A defect pair of oxygen replacing phosphorus and silicon replacing indium (OP–SiIn) in ZB indium phosphide (charge +1, spin 1/2, about Cs symmetry, nucleus: In with 4 P at 2.55 to 2.57 Å, 4.16 Å from the atom with the most spin, mean of 2 alike) was studied in r2SCAN on HSE06 geometries (remark: this charge is never the stable one; the isotropic part lacks core polarization; in a test radical the isotropic part was over 25% off the all-electron value), where its ¹¹⁵In isotropic hyperfine constant equals 92.3 MHz and its axial hyperfine parameter b for indium-115 (with A∥ = a + 2b) equals 5.71 MHz.
A defect pair of indium replacing hafnium and an interstitial copper atom (In_{Hf}–Cuᵢ) in monoclinic hafnia (P2₁/c, No. 14) (charge -1, spin 1/2, about C1 symmetry, nucleus: In with 7 O at 2.16 to 2.34 Å and 1 Cu at 2.58 Å, part of the defect, 2.58 Å from the atom with the most spin) was studied in DD-PBE0 on HSE06 geometries (remark: this charge is never the stable one; the isotropic part lacks core polarization), where its ¹¹⁵In isotropic hyperfine constant equals 20.2 MHz and its axial hyperfine parameter b for indium-115 (with A∥ = a + 2b) equals -0.52 MHz.
Within DFT-HSE06, W on In's site in InGaZnO4 (P2/m) (Ga and Zn ordered in rows, charge +2, spin 1/2, on the In site with 6 O at a mean 2.19 Å, about Ci symmetry, nucleus: In with 6 O at 2.13 to 2.29 Å, 3.35 Å from the atom with the most spin, mean of 2 alike) (remark: sensitive to the k-mesh; the isotropic part lacks core polarization) is found to have a ¹¹⁵In isotropic hyperfine constant of 369 MHz and an axial hyperfine parameter b for indium-115 (with A∥ = a + 2b) of 5.41 MHz.
Within DFT-HSE06, Fe on Ga's site next to In on Ga's site in β-Ga2O3 (C2/m) (charge 0, spin 5/2, on the Ga site with 6 O at a mean 2.00 Å and the Ga site with 6 O at a mean 2.00 Å, about C1 symmetry, nucleus: In with 6 O at 2.08 to 2.19 Å, part of the defect, 3.1 Å from the atom with the most spin) (remark: the isotropic part lacks core polarization) is found to have a ¹¹⁵In isotropic hyperfine constant of 6.18 MHz and an axial hyperfine parameter b for indium-115 (with A∥ = a + 2b) of 0.60 MHz.
Palladium replacing indium (PdIn) in bixbyite indium(III) oxide (charge 0, spin 1/2, on the In site with 6 O at a mean 2.18 Å, about Ci symmetry, nucleus: In with 6 O at 2.13 to 2.23 Å, 3.32 Å from the atom with the most spin, mean of 2 alike) was studied in DFT-HSE06 (remark: rough, as it's sensitive to the k-mesh; the isotropic part lacks core polarization), where its ¹¹⁵In isotropic hyperfine constant equals -10.1 MHz and its axial hyperfine parameter b for indium-115 (with A∥ = a + 2b) equals 0.22 MHz.
A defect pair of iron replacing gallium and indium replacing gallium (FeGa–InGa) in wurtzite gallium nitride (charge +1, spin 2, about Cs symmetry, nucleus: In with 4 N at 2.09 to 2.16 Å, part of the defect, 3.2 Å from the atom with the most spin) was studied in r2SCAN on HSE06 geometries (remark: the isotropic part lacks core polarization), where its ¹¹⁵In isotropic hyperfine constant equals 22.6 MHz and its axial hyperfine parameter b for indium-115 (with A∥ = a + 2b) equals 0.39 MHz.